According to r2SCAN, alpha-LiAlH4 (P2_1/c, monoclinic) has a bulk modulus B0 of 15 GPa. According to r2SCAN+U+rVV10, V2O5 (P2_1/m, monoclinic) (spin-restricted) has a bulk modulus B0 of 53 GPa. When V2O5 (Pmmn) is measured, the bulk modulus is 50 GPa. According to r2SCAN, LiNdBe2F8 (P2_1, monoclinic) has a bulk modulus B0 of 51 GPa. At the r2SCAN level, BaBe2P2 (I4/mmm) shows a bulk modulus B0 of 71 GPa.